Simulation summary

Task: estimate the r2SCAN result for AlInGaBSb2As2 (Pm).
Answer: average distance from As to the nearest atom 2.148 Å and average distance from Sb to the nearest atom 2.494 Å

Task: estimate the r2SCAN result for monoclinic Y2O3 (C2/m) (+1.5% uniaxial strain along [100]).
Answer: calculated band gap 4.6 eV
When unstrained Y2O3 (Ia-3) is measured, the band gap is 5.8 eV.